HSE06 (relaxed in HSE06) predicts that interstitial hydrogen in amorphous InGaZnO<sub>4</sub> quenched at 3 K/ps (Δμ = 0 relative to ½H<sub>2</sub>, E<sub>F</sub> = CBM, sample 3 with 168 atoms) (remark: a learned potential made the glass; not checked against measurements) has a formation energy at the most stable site (charge +1) of -0.81 eV, a formation energy at the most stable site (charge -1, counting only the hydride at -1) of 0.93 eV and a formation energy at the most stable site (charge -1, as a hydroxyl beside two trapped electrons) of 0.24 eV.